Calculated properties

According to r²SCAN+SOC, V12MnSi3 (space group Pmmm) has a MAE per unit volume of 0.016 MJ/m³, an E<sub>MAE</sub> of 0.021 meV per magnetic atom and a spin part of the magnetisation of 0.05 T. At the DFT (r2SCAN) level, the 193Ir Mössbauer spectrum of LaIrCuGe2 (space group I-4m2) shows an Ir isomer shift relative to Ir metal of -0.13 mm/s.